Computed values

According to r2SCAN, Ag2WO4 (Pnn2) has an energy required to separate the solid into free neutral atoms of 4.99 eV per atom.

According to SCAN, monoclinic Tl₂BiP₂S₇ (No. 15) has a length of lattice vector a of 23.232 Å, a lattice parameter b of 6.732 Å, a lattice parameter c of 18.651 Å and a β angle of 120.27 deg.